Calculated properties

Task: estimate the HSEsol result for SrCuScSe3 in Cmcm.
Answer: ΔE_f -1.71 eV atom⁻¹

Task: estimate the r²SCAN result for Ca2La2O5 in Cmcm.
Answer: ΔE_f -3.39 eV atom⁻¹

Task: estimate the r²SCAN+rVV10 result for GdHCl in R-3m.
Answer: ΔE_f -1.65 eV atom⁻¹

Task: estimate the r²SCAN result for MgMnNi6 in Fm-3m.
Answer: ΔE_f -0.11 eV atom⁻¹

Task: estimate the r²SCAN result for Nb3Cu2As4 in P-3m1.
Answer: ΔE_f -0.36 eV atom⁻¹

Q: What does r²SCAN+rVV10 give for NbBO4 in I41/a?
A: The ΔE_f is -2.68 eV atom⁻¹.

Q: What does r²SCAN+U+rVV10 give for KVBr3 in R-3c?
A: The ΔE_f is -1.47 eV atom⁻¹.

Task: estimate the r²SCAN result for antiperovskite Co3ZnN.
Answer: ΔE_f -0.05 eV atom⁻¹

Task: estimate the r²SCAN+rVV10 result for Bi25O24Cl27 in Cmmm (treated as non-magnetic).
Answer: ΔE_f -1.47 eV atom⁻¹

Task: estimate the PBEsol result for Ti3Ta2N6 in C2/m.
Answer: ΔE_f -1.59 eV atom⁻¹

Task: estimate the r²SCAN+rVV10 result for Ba3PbS4 in Pmmm.
Answer: ΔE_f -1.99 eV atom⁻¹

Q: What does r²SCAN give for Zr2Fe3Zn in P63/mmc?
A: The ΔE_f is -0.20 eV atom⁻¹.